Within r2SCAN, the (10-11) surface of LaRu3B2 in P6/mmm is found to have a work function of 3.48 eV.
The (010) surface of Al3BN4 in Cm was studied in band alignment in G0W0 (on r2SCAN's bands) (remark: the crystal distorts in a learned potential), where its G0W0 ionization potential of the most stable surface equals 6.99 eV and its E_vac − E_CBM (G_0W_0) equals 1.01 eV.
Zr3AlC in Pm-3m was studied in r2SCAN+rVV10, where its density ρ equals 5.66 g cm⁻³, its cohesive energy equals 6.49 eV per atom and its N(E_F) equals 0.404 per eV per atom.
PbSc3 in #139 was studied in r2SCAN, where its heat of formation equals -0.35 eV per atom.